Relaxed structures from a DFT study of the reaction PH3(g) + Cl* → PH2* + HCl(g) (exchange with a surface group; the molecule's H atom bonds to the surface group's Cl atom, and the rest of the molecule stays on the surface) at a surface Al atom on otherwise clean AlSb(110)

They can include metastable forms and reference structures, such as a clean host or a free molecule. Learned potentials proposed many of the starting structures, and made any amorphous part.

A slab (Al30ClH16PSb30), relaxed in r2SCAN+rVV10 with the first 24 atoms held:
78
Lattice="13.0637 0 0 0 12.3166 0 0 0 27.5" pbc="T T F"
H 2.177 3.626 6
H 6.532 3.626 6
H 10.886 3.626 6
H 2.177 9.784 6
H 6.532 9.784 6
H 10.886 9.784 6
H 0 0.912 6.114
H 4.355 0.912 6.114
H 8.709 0.912 6.114
H 0 7.071 6.114
H 4.355 7.071 6.114
H 8.709 7.071 6.114
Al 0 0 7.404
Al 4.355 0 7.404
Al 8.709 0 7.404
Sb 2.177 4.619 7.404
Sb 6.532 4.619 7.404
Sb 10.886 4.619 7.404
Al 0 6.158 7.404
Al 4.355 6.158 7.404
Al 8.709 6.158 7.404
Sb 2.177 10.777 7.404
Sb 6.532 10.777 7.404
Sb 10.886 10.777 7.404
Al 2.181 2.993 9.528
Al 2.181 9.158 9.549
Al 6.532 9.155 9.544
Al 10.884 9.155 9.543
Sb 0.001 1.462 9.608
Sb 4.36 1.46 9.609
Sb 8.709 1.468 9.602
Al 6.533 3.006 9.552
Al 10.886 3.004 9.551
Sb 0.003 7.623 9.608
Sb 4.356 7.618 9.615
Sb 8.708 7.618 9.609
Sb 2.187 4.541 11.708
Al 4.369 12.21 11.748
Al 13.058 12.212 11.745
Sb 6.537 4.527 11.758
Sb 10.88 4.531 11.757
Al 4.372 6.085 11.78
Al 8.706 6.084 11.771
Al 13.058 6.073 11.756
Sb 2.181 10.669 11.768
Sb 6.546 10.668 11.756
Sb 10.875 10.676 11.75
Al 8.705 12.24 11.752
Al 2.188 2.938 13.84
Sb 4.398 1.477 13.908
Sb 8.698 1.509 13.909
Sb 13.033 1.491 13.899
Sb 0.004 7.644 13.91
Al 6.535 3.092 14.035
Al 10.869 3.064 14.015
Sb 4.366 7.604 13.962
Sb 8.708 7.63 13.959
Al 2.208 9.179 14.022
Al 6.516 9.183 14.01
Al 10.887 9.187 13.997
Al 0.004 11.78 15.56
Al 4.39 11.767 15.581
Al 8.69 11.791 15.57
Al 8.68 5.592 15.653
Sb 2.218 4.612 15.909
Al 12.904 5.86 15.86
Al 4.524 6.051 16.13
Sb 2.186 10.538 16.346
Sb 10.882 10.523 16.332
Sb 6.524 4.316 16.401
Sb 10.852 4.293 16.393
Sb 6.549 10.481 16.37
H 2.115 3.57 17.254
P 0.197 7.203 17.879
Cl 4.233 7.239 17.902
H 1.326 8.051 17.876
H 12.238 8.099 18.251
H 0.382 6.48 19.074

A slab (Al30ClH16PSb30), relaxed in r2SCAN+rVV10 with the first 24 atoms held:
78
Lattice="13.0637 0 0 0 12.3166 0 0 0 27.5" pbc="T T F"
H 2.177 3.626 6
H 6.532 3.626 6
H 10.886 3.626 6
H 2.177 9.784 6
H 6.532 9.784 6
H 10.886 9.784 6
H 0 0.912 6.114
H 4.355 0.912 6.114
H 8.709 0.912 6.114
H 0 7.071 6.114
H 4.355 7.071 6.114
H 8.709 7.071 6.114
Al 0 0 7.404
Al 4.355 0 7.404
Al 8.709 0 7.404
Sb 2.177 4.619 7.404
Sb 6.532 4.619 7.404
Sb 10.886 4.619 7.404
Al 0 6.158 7.404
Al 4.355 6.158 7.404
Al 8.709 6.158 7.404
Sb 2.177 10.777 7.404
Sb 6.532 10.777 7.404
Sb 10.886 10.777 7.404
Al 2.179 2.991 9.527
Al 2.181 9.159 9.55
Al 6.531 9.157 9.546
Al 10.883 9.156 9.543
Sb 4.359 1.46 9.608
Sb 8.708 1.468 9.603
Sb 13.06 1.462 9.606
Al 6.532 3.006 9.551
Al 10.885 3.006 9.553
Sb 0 7.623 9.607
Sb 4.355 7.617 9.615
Sb 8.708 7.619 9.609
Sb 2.184 4.538 11.706
Sb 10.87 10.678 11.749
Al 4.366 12.212 11.748
Al 13.055 12.213 11.745
Sb 6.534 4.524 11.76
Sb 10.88 4.529 11.762
Al 4.37 6.081 11.78
Al 8.704 6.081 11.77
Al 13.057 6.07 11.755
Sb 2.178 10.673 11.766
Sb 6.544 10.669 11.758
Al 8.703 12.242 11.755
Al 2.183 2.938 13.842
Sb 4.394 1.472 13.913
Sb 8.7 1.505 13.917
Sb 13.028 1.485 13.902
Sb 0.002 7.649 13.9
Al 6.535 3.086 14.036
Al 10.87 3.066 14.021
Sb 4.366 7.603 13.957
Sb 8.703 7.627 13.957
Al 2.207 9.178 14.015
Al 6.516 9.184 14.01
Al 10.882 9.187 13.991
Al 0.006 11.765 15.556
Al 4.388 11.757 15.583
Al 8.693 11.78 15.571
Al 8.676 5.593 15.653
Sb 2.207 4.623 15.903
Al 12.906 5.898 15.874
Al 4.52 6.048 16.125
Sb 2.187 10.521 16.349
Sb 10.884 10.508 16.334
Sb 6.521 4.313 16.401
Sb 10.86 4.312 16.39
Sb 6.548 10.476 16.374
H 2.103 3.586 17.252
H 0.181 8.663 17.825
Cl 4.245 7.238 17.897
P 0.134 7.26 17.934
H 1.308 7.015 18.672
H 12.214 7.096 18.929

A slab (Al30ClH16PSb30), relaxed in r2SCAN+rVV10 with the first 24 atoms held:
78
Lattice="13.0637 0 0 0 12.3166 0 0 0 27.5" pbc="T T F"
H 2.177 3.626 6
H 6.532 3.626 6
H 10.886 3.626 6
H 2.177 9.784 6
H 6.532 9.784 6
H 10.886 9.784 6
H 0 0.912 6.114
H 4.355 0.912 6.114
H 8.709 0.912 6.114
H 0 7.071 6.114
H 4.355 7.071 6.114
H 8.709 7.071 6.114
Al 0 0 7.404
Al 4.355 0 7.404
Al 8.709 0 7.404
Sb 2.177 4.619 7.404
Sb 6.532 4.619 7.404
Sb 10.886 4.619 7.404
Al 0 6.158 7.404
Al 4.355 6.158 7.404
Al 8.709 6.158 7.404
Sb 2.177 10.777 7.404
Sb 6.532 10.777 7.404
Sb 10.886 10.777 7.404
Al 2.18 2.988 9.527
Al 6.526 3.001 9.546
Al 10.886 2.998 9.547
Al 6.532 9.16 9.548
Al 10.881 9.162 9.546
Sb -0.001 1.458 9.612
Sb 4.356 1.453 9.612
Sb 8.705 1.469 9.603
Sb 0 7.631 9.6
Sb 4.356 7.619 9.614
Sb 8.709 7.62 9.608
Al 2.184 9.163 9.555
Sb 2.184 4.54 11.707
Al 13.055 6.069 11.737
Sb 6.531 4.522 11.752
Sb 10.883 4.52 11.758
Al 4.369 6.084 11.779
Al 8.705 6.072 11.76
Sb 2.177 10.668 11.776
Sb 6.542 10.673 11.759
Sb 10.869 10.686 11.75
Al 4.36 12.212 11.757
Al 8.701 12.246 11.757
Al 13.06 12.216 11.759
Al 2.207 2.944 13.849
Sb 4.393 1.444 13.921
Sb 8.696 1.5 13.928
Sb 13.054 1.474 13.932
Sb 8.693 7.625 13.935
Sb 13.054 7.687 13.873
Al 10.882 3.035 14.005
Al 6.519 3.069 14.015
Sb 4.364 7.61 13.954
Al 2.217 9.197 14.046
Al 6.516 9.194 14.014
Al 10.855 9.203 13.996
Al 8.673 5.603 15.63
Al 12.85 5.714 15.567
Al 0.017 11.738 15.587
Al 8.7 11.761 15.579
Al 4.366 11.911 15.828
Sb 2.208 4.668 15.919
Al 4.553 6.09 16.138
Sb 10.884 10.488 16.346
Sb 6.522 4.317 16.373
Sb 10.839 4.293 16.402
Sb 2.177 10.478 16.385
Sb 6.552 10.467 16.358
H 1.998 3.613 17.242
P 4.466 0.922 17.9
Cl 4.369 7.256 17.916
H 5.622 1.684 18.166
H 3.473 1.875 18.211
H 4.405 0.12 19.055

A slab (Al30H15PSb30), relaxed in r2SCAN+rVV10 with the first 24 atoms held:
76
Lattice="13.0637 0 0 0 12.3166 0 0 0 27.5" pbc="T T F"
H 2.177 3.626 6
H 6.532 3.626 6
H 10.886 3.626 6
H 2.177 9.784 6
H 6.532 9.784 6
H 10.886 9.784 6
H 0 0.912 6.114
H 4.355 0.912 6.114
H 8.709 0.912 6.114
H 0 7.071 6.114
H 4.355 7.071 6.114
H 8.709 7.071 6.114
Al 0 0 7.404
Al 4.355 0 7.404
Al 8.709 0 7.404
Sb 2.177 4.619 7.404
Sb 6.532 4.619 7.404
Sb 10.886 4.619 7.404
Al 0 6.158 7.404
Al 4.355 6.158 7.404
Al 8.709 6.158 7.404
Sb 2.177 10.777 7.404
Sb 6.532 10.777 7.404
Sb 10.886 10.777 7.404
Al 2.177 2.992 9.529
Al 6.533 3.001 9.55
Al 10.889 3.005 9.549
Al 6.537 9.159 9.545
Al 10.889 9.158 9.546
Sb 4.357 1.459 9.61
Sb 8.712 1.468 9.602
Sb 13.062 1.458 9.61
Sb 4.353 7.63 9.6
Sb 8.711 7.62 9.608
Sb 13.061 7.615 9.619
Al 2.168 9.161 9.552
Sb 2.172 4.543 11.708
Al 4.363 6.074 11.742
Sb 6.546 10.679 11.749
Sb 6.538 4.528 11.758
Sb 10.887 4.522 11.756
Al 8.718 6.079 11.765
Al 13.048 6.084 11.79
Sb 2.175 10.665 11.774
Sb 10.879 10.669 11.758
Al 4.357 12.212 11.752
Al 8.715 12.238 11.75
Al 13.057 12.216 11.754
Sb 4.372 1.478 13.916
Sb 8.718 1.499 13.911
Sb 13.024 1.477 13.92
Al 2.164 2.955 13.854
Sb 8.727 7.626 13.949
Sb 4.365 7.681 13.889
Al 6.538 3.044 14.006
Al 10.876 3.084 14.03
Sb 13.057 7.584 13.982
Al 2.13 9.183 14.038
Al 6.565 9.202 14.001
Al 10.917 9.182 14.009
Al 8.761 5.588 15.634
Al 4.551 5.698 15.582
Al 4.349 11.75 15.571
Al 0.003 11.753 15.584
Al 8.709 11.775 15.569
Sb 2.136 4.647 15.938
Al 12.869 6.095 16.21
Sb 6.58 4.293 16.4
Sb 10.896 4.299 16.393
Sb 2.181 10.491 16.381
Sb 6.536 10.494 16.352
Sb 10.878 10.499 16.353
H 2.353 3.566 17.235
P 0.203 7.329 18.175
H 11.943 7.85 18.217
H 12.931 6.206 18.987
